Calculated properties

Calculations on the reaction Cu* + Cl* + CH4(g) → Cu(CH3)* + HCl(g) at a top Cu atom (originally bonded to 4 Cl) on CuCl₂(001) surface (surface area of 1.67 nm² per cell) with rev-vdW-DF2//r2SCAN+rVV10 (remark: not checked against measurements; a lower magnetic state may exist; a state may be metastable; an electron also moves, which the equation doesn't show; its electronic state is in doubt) yield a ligand uptake energy (negative = exothermic) of 1.19 eV.
Calculations on the reaction Hf* + F* + HCl(g) → HfCl* + HF(g) at a top Hf atom (originally bonded to 6 F) on amorphous HfF₄ model (surface area of 1.39 nm² per cell) with RPBE//r2SCAN+rVV10 (remark: not checked against measurements; one site of one small amorphous model) yield a ligand uptake energy (negative = exothermic) of 0.33 eV.